Formula; Space group; System; Method; Remark; Result; expt.
BaPd2Au; R-3m; (10-10) surface, 8.0 Å film; HISS; doubtful: it includes the strain energy of another functional's geometry; surface energy γ 0.9 J m-2; -
Rh2Ta; Cmmm; (100) facet, 7.8 Å film; r²SCAN; -; "average nearest-neighbour interatomic distance 2.615 Å; height difference between the highest and lowest nuclei in the film 5.854 Å; shortest nearest-neighbor distance 2.572 Å"; -
chalcopyrite zinc tin phosphide; I-42d; Ge at the Sn position (Ge_Sn), 1 in 10; HSE06; -; "calculated largest gap near EF 1.728 eV; calculated gap between the highest occupied and lowest unoccupied levels 1.728 eV"; undoped ZnSnP2 (chalcopyrite, I-42d): band gap 1.66 eV (at Γ)
CoSeS; P3m1; sheet, 2 layers; HSE06; -; electronic density of states near the Fermi level (within about 0.2 eV) 0.369 states/eV per atom; -
Ag4AlZn2; Cmmm; neutral Zn antisite on the Al site (Zn_Al), 28-atom cell; r²SCAN; doubtful; electronic density of states near the Fermi level (within about 0.4 eV) 0.267 states/eV per atom; -
KFeSe2; C2/c; Ti substituting for Fe, 1 in 8; r²SCAN; -; "net spin magnetic moment per cell 4.001 μ_B; maximum local spin moment 3.383 μ_B"; -
fluorite neptunium(IV) oxide; -; (110) facet, 7.5 Å film; r²SCAN; -; total magnetic moment per atom 1.0 μB per atom; -
Ba2AgSbO6; I4/m; -; LDA; -; calculated bandgap energy 0.9 eV; -